InPd6Te in P4/mmm, No. 123 was studied in optB88-vdW, where its density of states within about 0.2 eV of the Fermi level equals 0.620 states/eV per atom.

Within HISS, NbCu7 in Fm-3m, No. 225 (fixed CrCu7 cell) is found to have a density of states within about 0.2 eV of the Fermi level of 0.760 states/eV per atom.

TiFeIr6 in P-6m2 was studied in LDA (remark: not the ground state), where its density of states within about 0.2 eV of the Fermi level equals 0.822 states/eV per atom, its spin polarisation near the Fermi level equals 30.71 % and its largest spin moment on one atom equals 2.079 μB.

Within AM05, Hf2Ti2Al3 in P6/mmm, No. 191 (uniaxial strain ∥ [1-100]: +3%, transverse dimensions constant) is found to have a density of states within about 0.2 eV of the Fermi level of 0.508 states/eV per atom.

Within HSE, Fe2TlS2 in I4/mmm, No. 139 is found to have a density of states within about 0.2 eV of the Fermi level of 0.192 states/eV per atom.

Sb4SeTe5 in Imm2 (at 1.5 GPa) was studied in GGA-PBEsol, where its density of states within about 0.2 eV of the Fermi level equals 0.628 states/eV per atom.

Within r²SCAN, Ni3Pb4 in R-3m, No. 166 is found to have a density of states within about 0.2 eV of the Fermi level of 0.502 states/eV per atom.

Within GGA-PBEsol, La2Mn2CSi2 in C2/m, No. 12 (remark: doubtful: the average over energy may be far from the value at the Fermi level itself, and can even change the other way) is found to have a density of states within about 0.2 eV of the Fermi level of 0.882 states/eV per atom.

W4Ru3Ir in Fmm2 was studied in SCAN, where its density of states within about 0.2 eV of the Fermi level equals 0.934 states/eV per atom.

Within SCAN, Ca2Au2Ga3Al in Cm is found to have a density of states within about 0.2 eV of the Fermi level of 0.282 states/eV per atom.

Y3PdZn2 in P4/mmm, No. 123 (+2.4% strain applied along the [001] axis) was studied in GGA-PBEsol, where its density of states within about 0.2 eV of the Fermi level equals 0.720 states/eV per atom, its energy relative to the unstrained cell equals 2.512 meV/atom and its uniaxial stress, positive in tension equals 1.755 GPa.

Within r²SCAN, PuRu in Pm-3m, No. 221 (remark: doubtful) is found to have a density of states within about 0.2 eV of the Fermi level of 1.598 states/eV per atom, a mean Fermi velocity of 2.211 10⁵ m/s, a spin polarisation near the Fermi level of 66.08 % and a largest spin moment on one atom of 4.642 μB.

Ba2Pt3CuSn4 in P-4m2 (+3% uniaxial strain along [001]) was studied in HISS+SOC, where its density of states within about 0.2 eV of the Fermi level equals 0.408 states/eV per atom.

CdAu5Zn2 in I4/mmm, No. 139 was studied in OFR2, where its density of states within about 0.2 eV of the Fermi level equals 0.306 states/eV per atom.

Within rVV10, CsCl-type CoFe (-0.8% strain applied along the [001] axis) is found to have a density of states within about 0.2 eV of the Fermi level of 0.820 states/eV per atom, a mean Fermi velocity of 3.665 10⁵ m/s, a spin polarisation near the Fermi level of -61.10 %, a largest spin moment on one atom of 2.780 μB, a magnetocrystalline anisotropy (positive for an easy axis) of -0.013 meV/atom and a magnetocrystalline anisotropy per volume (positive for an easy axis) of -0.176 MJ/m³. When unstrained Fe0.5Co0.5 (alloy) is measured, the magnetic anisotropy constant is -0.0068 MJ/m³ (293 K, K1). When unstrained CoFe (CuZn type, Pm-3m) is measured, the ordered moment is 3 μB (for Fe, ordered state).

Within SOGGA, simple hexagonal Si in P6/mmm is found to have a density of states within about 0.2 eV of the Fermi level of 0.372 states/eV per atom and a mean Fermi velocity of 14.38 10⁵ m/s.

Within vdW-DF3-opt2, Si2Ge3C in Cm, No. 8 is found to have a density of states within about 0.2 eV of the Fermi level of 0.077 states/eV per atom.

Within GGA-PBEsol, In4NSb3 in R3m, No. 160 is found to have a density of states within about 0.2 eV of the Fermi level of 0.196 states/eV per atom.

Within HSEsol, PdAu5Zn4 in Cmmm, No. 65 (fixed PdAu5Cu4 cell) is found to have a density of states within about 0.2 eV of the Fermi level of 0.236 states/eV per atom.

HfTaSeTe3 in Pm, No. 6 (-1% (001) biaxial strain) was studied in HSE, where its density of states within about 0.2 eV of the Fermi level equals 0.381 states/eV per atom.

MoSeTe in C2/m was studied in HSE, where its density of states within about 0.2 eV of the Fermi level equals 0.341 states/eV per atom.

Within HSE, NbSn2S5Se in P3m1 is found to have a density of states within about 0.2 eV of the Fermi level of 0.193 states/eV per atom.

Within LDA, V2MnAl in P42/mmc, No. 131 is found to have a density of states within about 0.2 eV of the Fermi level of 0.636 states/eV per atom.

Within optB88-vdW, FeCo6Pd in Pmm2 is found to have a density of states within about 0.2 eV of the Fermi level of 0.949 states/eV per atom, a spin polarisation near the Fermi level of -66.98 % and a largest spin moment on one atom of 2.569 μB.